| compound | system | functional | remark | Fermi level relative to the conduction band minimum of the undoped host at the same electron concentration with a jellium background [eV] |
|---|---|---|---|---|
| GaN (P63mc) at a doping level of 1.2×10²¹ cm⁻³ (2.78% substitution of N by Cl) | without spin-orbit coupling, periodic arrangement of neutral dopant atoms, undoped bulk r2SCAN cell dimensions | HSE06 on r2SCAN geometries | not checked against measurements | 1.899 |